Simulation summary

non-crystalline InGaZnO4 formed by cooling at 3 kelvin per picosecond, O atom (bonded to 1 In, 2 Ga and 1 Zn; 2.80 Å from the defect) at an O vacancy holding two H (charge +2; as one H on metal and a hydroxyl; the missing O was bonded to 1 In, 1 Ga and 1 Zn; nearest metals In at 2.0 Å, Ga at 2.0 Å, Zn at 2.5 Å, Zn at 2.9 Å and Ga at 2.9 Å) | r2SCAN (remark: such values missed their lab check; a learned potential made the glass) | quadrupole coupling C_Q of ¹⁷O: -4.66 MHz | field-gradient asymmetry η: 0.42
amorphous In-Ga-Zn oxide (In:Ga:Zn = 10:1:1), O atom (bonded to 3 In; 2.83 Å from the defect) at interstitial H (charge -1; as a hydroxyl; nearest metals In at 2.6 Å, In at 2.6 Å, In at 2.6 Å, In at 2.7 Å and In at 3.4 Å) | LAK on r²SCAN geometries (remark: such values missed their lab check; a learned potential made the glass; it may ionize in a larger cell; metals trap two of the electrons, and in HSE06 such forms are almost never as stable as charge +1) | quadrupole coupling C_Q of ¹⁷O: 5.38 MHz
a-InGaZnO (In:Ga:Zn = 1:3:6), O atom (bonded to 1 In and 2 Zn; to 2 In and 2 Zn without the defect; 3.92 Å from the defect) at interstitial H (charge -1; as a hydroxyl; nearest metals Zn at 2.4 Å, Zn at 2.7 Å, In at 2.7 Å, In at 2.7 Å and In at 2.8 Å) | r2SCAN (remark: such values missed their lab check; a learned potential made the glass; metals trap two of the electrons, and in HSE06 such forms are almost never as stable as charge +1; includes a lasting rearrangement of the glass) | quadrupole coupling C_Q of ¹⁷O: 4.29 MHz | field-gradient asymmetry η: 0.58
amorphous ternary oxide containing indium and gallium in a mole ratio of 1 to 1, O atom (bonded to 1 In and 2 Ga at 1.81 to 2.10 Å), pristine, quenched model 3 | r²SCAN with semicore states (remark: such values missed their lab check; a learned potential made the glass; the sign means little, as η is near 1) | quadrupole coupling C_Q of ¹⁷O: 3.19 MHz
am-Ga2O3, O atom (bonded to 3 Ga; 3.74 Å from the defect) at an O vacancy (charge +2; the missing O was bonded to 3 Ga; nearest metals Ga at 1.9 Å, Ga at 2.1 Å, Ga at 2.3 Å, Ga at 3.0 Å and Ga at 3.1 Å) | LAK on r²SCAN geometries (remark: such values missed their lab check; a learned potential made the glass; includes a lasting rearrangement of the glass) | quadrupole coupling C_Q of ¹⁷O: 5.03 MHz
a-InGaZnO (In:Ga:Zn = 4:2:3), O atom (bonded to 2 In and 2 Zn; 3.57 Å from the defect) at an O vacancy holding two H (charge +2; as one H on metal and a hydroxyl; the missing O was bonded to 4 In; nearest metals In at 2.1 Å, In at 2.3 Å, In at 2.6 Å, In at 2.6 Å and In at 3.3 Å) | HSE06 on r²SCAN geometries (remark: such values missed their lab check; a learned potential made the glass) | quadrupole coupling C_Q of ¹⁷O: -4.59 MHz
a-InGaZnO (In:Ga:Zn = 1:3:2), O atom (bonded to 1 In, 1 Ga and 1 Zn; 3.99 Å from the defect) at interstitial H (charge +1; as a hydroxyl; nearest metals Ga at 2.3 Å, Zn at 2.7 Å, In at 2.7 Å, Ga at 2.9 Å and In at 2.9 Å) | r2SCAN (remark: such values missed their lab check; a learned potential made the glass) | quadrupole coupling C_Q of ¹⁷O: 4.95 MHz | field-gradient asymmetry η: 0.55
a-InGaZnO (In:Ga:Zn = 1:1:4), O atom (bonded to 2 In and 2 Zn; to 2 In and 1 Zn without the defect; 3.97 Å from the defect) at an O vacancy holding two H (charge +2; as one H on metal and a hydroxyl; the missing O was bonded to 2 Ga and 1 Zn; nearest metals Ga at 1.8 Å, Zn at 1.9 Å, Ga at 2.0 Å, Ga at 3.2 Å and Ga at 3.4 Å) | HSE06 on r²SCAN geometries (remark: such values missed their lab check; a learned potential made the glass) | quadrupole coupling C_Q of ¹⁷O: -2.33 MHz